Computed values

According to HSE06, a polar-face SiO2/4H-SiC structure with one Si atom near the interface replaced by P (0.8 Å into the 4H-SiC from interface 1, the Si face, (0001), of 4H-SiC against SiO2) (remark: one site in one model; one charge is only metastable; this method missed its lab check) has a (+1/0) charge transition level above the VBM of 4H-SiC of 3.17 eV.